Computed values

YF3 in P-3c1, (10-11) surface, ending in F over half a plane of F, half a plane of F and Y; r²SCAN; surface energy: 0.8 J/m²